DFT results

We ran ωB97M-V/SMD//B3LYP-D4 with no outer waters on [VO(C6H5O2)(OH)2] in aqueous solution (tetrahedral, singlet, ligand bound by 1 phenolic O, protonated at phenolic O; ligand, in any protonation state: catecholate) and found that its Wiberg bond order from V to the ligand's phenolic O is 0.86, its V–O(oxo) WBI is 2.02, its minimum vanadium–hydroxide Wiberg bond index is 0.94 and its largest Wiberg index between vanadium and any coordinated OH⁻ is 0.95.